Simulation summary

| Formula | Space group | Functional | Lowest zone-centre optic mode frequency (negative when imaginary) [cm⁻¹] |
|---|---|---|---|
| rhombohedral In4GaAs4Sb | R3m, #160 | PET-OMAD-S (machine-learned potential) | 29.68 |
| rhombohedral Ca2HfBiO6 | R3, #146 | MACE-MPA-0 (machine-learned potential) | 135.7 |